First-principles data

We ran PET-MAD-S 1.6 (machine-learned potential) on AlGa2In2As5 in R3m and found that its bulk modulus B_0 is 60 GPa.

When GaCa2Sr in P4/mmm is calculated with PET-OMat-S (machine-learned potential), the bulk modulus B_0 is 22 GPa.